Computed values

CuIrSc (Imma) was studied in r²SCAN, where its formation enthalpy equals -0.63 eV per atom.